Calculations on Fe2Al3Ga [C2] (on the lattice of Ru2Al3Ga) with PET-OMat-S (machine-learned potential) yield a compression modulus of 71 GPa.

With rev-vdW-DF2, we obtain for tetragonal sulphur dioxide (SO₂) [#136] a compression modulus of 139 GPa.

With PET-OMAD-S (machine-learned potential), we obtain for tetragonal ordered RhIn₀.₂Al₀.₈ [#123] a compression modulus of 181 GPa.

With SevenNet-0 (machine-learned potential), we obtain for CrRu2MoN4 [P-3m1] a compression modulus of 161 GPa.

Calculations on hexagonal CrMoPt₆ [#187] with GGA-PBEsol yield a compression modulus of 275 GPa.

Experimentally, Ni (Fm-3m) has a bulk modulus of 188 GPa (fcc, 0 K). Calculations on Ni [Fm-3m] with CHGNet 0.3.0 (machine-learned potential) yield a compression modulus of 216 GPa.

With PET-OMat-S (machine-learned potential), we obtain for rhombohedral Pt₃Cu₄ [#160] a compression modulus of 182 GPa.

Calculations on tetragonal V₅Cu [#123] with GGA-PBEsol yield a compression modulus of 192 GPa.

Experimentally, BaN6 (P21/m) has a bulk modulus of 42 GPa. Calculations on BaN6 [P21/m] with GGA-PBEsol yield a compression modulus of 39 GPa.

Calculations on hexagonal ScNiGa [#189] with PET-OMat-S (machine-learned potential) yield a compression modulus of 108 GPa.

With PET-MAD-S 1.6 (machine-learned potential), we obtain for LaHg2Cd [Fm-3m] (on the lattice of LaHg2Tl) a compression modulus of 46 GPa.

With GGA-PBEsol, we obtain for monoclinic ZnIn₂SnN₄ [#6] a compression modulus of 137 GPa.

With PET-OMat-S (machine-learned potential), we obtain for Zr4PtSi4 [C2/m] a compression modulus of 147 GPa.

Calculations on CaPbHgO2Cl2 [Cm] with HSE yield a compression modulus of 44 GPa.

Calculations on Mg5RhCu [P4/mmm] with HSE yield a compression modulus of 57 GPa.

With PET-MAD-S 1.6 (machine-learned potential), we obtain for K2AlInSb2 [Cm] a compression modulus of 23 GPa.

Calculations on tetragonal NiCu₆Al [#123] with GGA-PBEsol yield a compression modulus of 168 GPa.

With r²SCAN, we obtain for rhombohedral W₂GaC [#160] a compression modulus of 207 GPa.

With MACE-MPA-0 (machine-learned potential), we obtain for MgCo4Ga3 [P4/mmm] a compression modulus of 147 GPa.

With GGA-PBEsol, we obtain for LiNbIrAl [P-42m] a compression modulus of 169 GPa.

Calculations on tetragonal Nb₂Co₂GaBi [#122] with MACE-MPA-0 (machine-learned potential) yield a compression modulus of 173 GPa.

Calculations on cubic Sc₄Bi₃Se [#221] (Immm-ordered, unlike-pair fraction 50%) with GGA-PBEsol yield a compression modulus of 69 GPa.

Calculations on tetragonal Ta₂Co [#140] with EAM (force field) yield a compression modulus of 161 GPa.

With PET-OMat-S (machine-learned potential), we obtain for tetragonal KNaCdSnS₄ [#82] a compression modulus of 23 GPa.

Calculations on tetragonal PdCuSn₄ [#123] (in the unit cell of PdAgSn₄) with r²SCAN yield a compression modulus of 55 GPa.

With HSE, we obtain for tetragonal barium zirconium selenide (BaZrSe₃) [#140] a compression modulus of 64 GPa.

Calculations on cubic Ir₇Ga [#225] with SevenNet-0 (machine-learned potential) yield a compression modulus of 299 GPa.

With SevenNet-l3i5 (machine-learned potential), we obtain for tetragonal Co₄Ag₃ [#139] a compression modulus of 144 GPa.

With PET-MAD-S 1.6 (machine-learned potential), we obtain for cubic AuZn₅ [#216] a compression modulus of 94 GPa.

With GGA-PBEsol, we obtain for tetragonal Ni₂CuGa [#123] a compression modulus of 192 GPa.

With SevenNet-l3i5 (machine-learned potential), we obtain for triclinic BaAg₂TiTeS₂Se [#1] a compression modulus of 20 GPa.

Calculations on Cs2PdO2 [Immm] (on the lattice of Rb2PdO2) with GGA-PBEsol yield a compression modulus of 99 GPa.